We ran DFT-r2SCAN on Si-site Ta at the Si-core 90° partial (Shockley type, basal plane) in SiC [#186] (4H polytype, Burgers vector 1/3⟨1-100⟩, line along ⟨11-20⟩, glide plane (0001), core structure: glide set, with the double-period reconstruction, one defect per 12.3 Å of line) (remark: this method missed its lab check in Si) and found that its binding energy to the dislocation (positive if they attract, charge +1) is 0.98 eV and its binding energy to the dislocation (positive if they attract, charge 0) is 1.55 eV.